First-principles data

formula & symmetry & method & result \\
\hline
kappa-phase Hf9Mo4B & - & r2SCAN+rVV10 & calculated density 12.53 g/cm3; energy above the convex hull of competing phases -5 meV/atom; cohesive energy (E_coh) 6.66 eV atom⁻¹; total DOS at the Fermi energy 0.57 per eV per atom \\
Fe8In2Si & C2/m, #12 & r2SCAN & calculated density 7.94 g/cm3; energy above the convex hull of competing phases 136 meV/atom; cohesive energy (E_coh) 4.21 eV atom⁻¹; total DOS at the Fermi energy 0.39 per eV per atom \\
La2Mn2Si2N & C2/m, #12 & r2SCAN & calculated density 5.79 g/cm3; energy above the convex hull of competing phases 35 meV/atom; cohesive energy (E_coh) 4.92 eV atom⁻¹; total DOS at the Fermi energy 0.28 per eV per atom \\
Er4UC4 & C2/m, #12 & r2SCAN & calculated density 10.08 g/cm3; energy above the convex hull of competing phases 11 meV/atom; total DOS at the Fermi energy 0.37 per eV per atom \\
Hf4PdAg & P4/mmm, #123 & r2SCAN & calculated density 12.93 g/cm3; energy above the convex hull of competing phases 2 meV/atom; cohesive energy (E_coh) 5.71 eV atom⁻¹; total DOS at the Fermi energy 0.60 per eV per atom \\
Y4Zn3Ga & Pmm2, #25 & r2SCAN & calculated density 5.49 g/cm3; energy above the convex hull of competing phases 30 meV/atom; cohesive energy (E_coh) 3.42 eV atom⁻¹; total DOS at the Fermi energy 0.75 per eV per atom \\
CsNb4O6 & P4/mmm, #123 & r2SCAN & calculated density 6.76 g/cm3; energy above the convex hull of competing phases 44 meV/atom; cohesive energy (E_coh) 6.36 eV atom⁻¹; total DOS at the Fermi energy 0.28 per eV per atom \\
CoRu4Si & P4/mmm, #123 & r2SCAN & calculated density 10.55 g/cm3; energy above the convex hull of competing phases 158 meV/atom; cohesive energy (E_coh) 5.83 eV atom⁻¹; total DOS at the Fermi energy 0.79 per eV per atom \\